Simulation summary

r2SCAN+D3(BJ) run on Br₄ICl₃ (Imm2, orthorhombic) finished: orientationally averaged electronic relative permittivity ε_r,∞ = 5.444, zero-frequency electronic refractive index (directional average) = 2.333
vdW-DF-cx run on ZrNi₆Al (P4/mmm, tetragonal), +3% (110) biaxial strain finished: D(E) averaged from about 0.2 eV below to about 0.2 eV above E_F = 0.784 states/eV per atom